First-principles data

ωB97M-V//ωB97X-D3(BJ) run on Ru(OH)Cl(CO)3 + H2O → Ru(OH)2(CO)3 + HCl (gas-phase protonolysis) (remark: this method missed its lab check on transition metals' reaction enthalpies) finished: reaction enthalpy at 298 K = 90.2 kJ/mol, Gibbs energy of reaction at 100 °C and 1 bar = 91.1 kJ/mol, Gibbs energy of reaction at 200 °C and 1 bar = 91.1 kJ/mol, Gibbs energy of reaction at 300 °C and 1 bar = 90.9 kJ/mol, Gibbs energy of reaction at 400 °C and 1 bar = 90.5 kJ/mol
LAK on r²SCAN geometries run on InP (F-43m) at a substitutional Pb doping level of 3.1×10²⁰ cm⁻³ (In-site dopant fraction x = 1.56%), periodic dopant array, charge state q = 0, cell fixed to the undoped r2SCAN+rVV10 lattice, no SOC (remark: not checked against measurements) finished: computed mean energy of the majority-spin impurity band in the gap (above the valence band edge) = 1.13 eV, computed bottom of the majority-spin impurity band in the gap (above the valence band edge) = 0.89 eV, computed top of the majority-spin impurity band in the gap (above the valence band edge) = 1.18 eV, filling of the majority-spin impurity band in the gap = 99 %, share on Pb of the majority-spin impurity band in the gap = 28 %, share on Pb's neighbors of the majority-spin impurity band in the gap = 50 %
r²SCAN run on diamond (Fd-3m) with Al on 0.781% of the C sites (1.4×10²¹ cm⁻³), periodic array of neutral dopants, at the undoped r2SCAN lattice, no spin-orbit coupling (remark: not checked against measurements; its carriers are neither clearly free nor bound; the valence band edge is ill-defined) finished: shift on doping of the lowest level into which the valence band edge splits (minority spin) = -0.504 eV, spectral weight of the lowest level into which the valence band edge splits (minority spin) = 44 %, shift on doping of the second-lowest level into which the valence band edge splits (minority spin) = 0.535 eV, spectral weight of the second-lowest level into which the valence band edge splits (minority spin) = 54 %
r²SCAN run on monoclinic HfO2 in P21/c, interstitial Fe, net spin 2 μB at charge 0 and 1 μB at charge -1 (remark: the host also self-traps holes; such energies were too low in their lab check) finished: vertical emission energy if radiative (hole capture at charge -1) = 3.22 eV
harmonic transition-state theory on rev-vdW-DF2 run on the reaction AlF* → Al* + F* on Al-terminated D023-ZrAl3(110) (remark: this method missed its lab check on barriers) finished: log10 of the forward rate constant in s⁻¹ (200 °C) = 9.7, log10 of the forward rate constant in s⁻¹ (300 °C) = 10.1, log10 of the forward rate constant in s⁻¹ (400 °C) = 10.5, log10 of the backward rate constant in s⁻¹ (300 °C, per site at unit coverages) = 8.1, log10 of the reaction probability per collision from the gas (300 °C) = 0.0
r²SCAN run on amorphous In-Ga-O with In:Ga = 1:1, O atom (bonded to 3 In and 1 Ga at 2.01 to 2.29 Å), defect-free quenched configuration #8 (remark: such values missed their lab check; a learned potential made the glass) finished: quadrupole coupling C_Q of ¹⁷O = -2.75 MHz, field-gradient asymmetry η = 0.75
DD-PBE0 on HSE06 geometries run on diamond cubic silicon in Fd-3m, Au_Si–Se_Si center, charge +1, spin 1, about C3v symmetry, nucleus: Au with 3 Si at 2.40 Å and 1 Se at 2.74 Å, part of the defect and with the most spin (remark: transition-metal guests' couplings missed their lab check; the ground state is unsure; the orbital term is left out, and may be large) finished: isotropic ¹⁹⁷Au hyperfine coupling a = -39.4 MHz, axial ¹⁹⁷Au hyperfine coupling b (A∥ = a + 2b) = -10.4 MHz
PBEsol on r²SCAN+rVV10 geometries run on Ruddlesden-Popper Sr4Ti3O10 with 2 Ca for Sr in 2 formula units, lowest arrangement found, stress-free, space group Pc, the ideal Ruddlesden-Popper cell's axes a ≤ b (remark: this method missed its lab check; the Ruddlesden-Popper cell can't hold tilts that may lower it) finished: optical permittivity along a = 5.69, optical permittivity along b = 5.69, optical permittivity along c = 5.50
r²SCAN + T-matrix and Boltzmann transport run on 4H-silicon carbide in P63mc, Nb_Si, 4H structure, k site of the Si sublattice, charge-neutral, 1 unpaired spin, 1E20 defects/cm3 (remark: this method missed its lab check; leaves out scattering by the defect's spin or reorientation; rough, as its electronic state depends on the k-points; the force constants are rough) finished: mean phonon-defect scattering rate from the force-constant change alone (2 THz) = 0.42 ns⁻¹, mean phonon-defect scattering rate from the force-constant change alone (3 THz) = 2.6 ns⁻¹, mean phonon-defect scattering rate from the force-constant change alone (4 THz) = 13 ns⁻¹, mean phonon-defect scattering rate from the force-constant change alone (6 THz) = 230 ns⁻¹, mean phonon-defect scattering rate from the force-constant change alone (8 THz) = 110 ns⁻¹, mean phonon-defect scattering rate from the force-constant change alone (12 THz) = 61 ns⁻¹
PBEsol ΔSCF on r²SCAN geometries run on orthorhombic Hf0.5Zr0.5O2 capacitor with TiN(111) electrodes, added O atom (bonded to 6 Ti at 2.21 to 2.24 Å; 3.5 Å into the electrode from the electrode's outer plane that the polarization points towards) at O on N's site (3.5 Å into the electrode from the electrode's outer plane that the polarization points towards) in a stack (remark: atoms' shifts narrowly missed their lab check; one small model of the interface; the stack's own moments are left out) finished: core-level O 1s binding energy (from the Fermi level, calibrated to one measured line) = 531.37 eV
RPBE run on N monomer on Nb(110) (remark: not checked against measurements) finished: adsorption energy from the free atom (negative if bound) = -7.257 eV
r²SCAN run on cubic scandium oxide in Ia-3, Al_Sc–V_Sc center, minimum-energy configuration at every charge state (remark: the supercell may bias an open shell's anisotropy; not checked against measurements) finished: slope of the formation energy with tensile biaxial strain in the (001) plane (charge 0, minimum over orientations) = 43 meV/%, slope of the formation energy with tensile biaxial strain in the (001) plane (charge 0, maximum over orientations) = 81 meV/%, slope of the formation energy with tensile strain under uniaxial stress along [110] (charge 0, minimum over orientations) = -25 meV/%, slope of the formation energy with tensile strain under uniaxial stress along [110] (charge 0, maximum over orientations) = 87 meV/%